DFT results

Q: What does PW91 give for rock-salt SrTe (ε_[001] = -3%, uniaxial)?
A: The energy relative to the unstrained cell is 9.105 meV/atom and the uniaxial stress, positive in tension is -2.662 GPa.

Task: estimate the GGA-PBE result for CrMo (space group Pm3̄m).
Answer: volume 13.7 Å³ per atom

Q: What does GGA-PBE give for Li₂CaGeO₄ (space group I4̄2m) ((001)-plane biaxial strain: +3%)?
A: The energy relative to the unstrained cell is 8.474 meV/atom and the mean in-plane stress, positive in tension is 3.924 GPa.

Task: estimate the GLLB-SC result for antifluorite Li₂Se ((001)-plane biaxial strain: +1.5%, cell clamped out of plane).
Answer: hole mass (harmonic mean over directions) 0.683 m_e

Task: estimate the GGA-PBEsol result for Cs₂RbI₃ (space group P3̄m1).
Answer: bulk modulus 13 GPa

Task: estimate the WC result for face-centered cubic Ag ((001)-plane biaxial strain: -3%, cell clamped out of plane).
Answer: density of states within about 0.2 eV of the Fermi level 0.247 states/eV per atom, mean Fermi velocity 14.80 10⁵ m/s, Drude plasma energy (mean over directions) 9.524 eV, Drude plasma energy (in the basal plane) 9.521 eV, Drude plasma energy (along c) 9.528 eV and resistivity times mean free path, ρλ (mean over directions) 8.164 10⁻¹⁶ Ω m²
Experiment gives unstrained Ag (Fm-3m) a plasma energy of 9.02 eV (Drude fit to optical data), a plasma energy of 9.1 eV (Drude model parameter) and a plasma energy of 9.2 eV (optical constants).

Q: What does GGA-PBEsol give for Ru3Cu (space group P-6m2)?
A: The calculated band gap is 0.00 eV.

Task: estimate the PET-OMAD-S (machine-learned potential) result for L12 PtCu₃ (at a pressure of 4.5 GPa).
Answer: shear modulus (Hill average) 65.53 GPa, Young's modulus (Hill average) 176.8 GPa, elastic constant C11 242.4 GPa, elastic constant C12 170.6 GPa, elastic constant C44 97.99 GPa and Poisson's ratio (Hill average) 0.349